DFT results

CaMg2CdO4 in Cmmm (+3% biaxial strain in the (001) plane, other dimensions held) was studied in GGA-PBEsol, where its one-third of the trace of the high-frequency dielectric tensor equals 4.205 and its long-wavelength index of refraction (isotropic average) equals 2.051.

tetragonal Ca$_{3}$PbS$_{4}$ in P4/mmm, No. 123 (at 4 GPa) was studied in GGA-PBEsol (remark: doubtful), where its one-third of the trace of the high-frequency dielectric tensor equals 8.524 and its long-wavelength index of refraction (isotropic average) equals 2.920.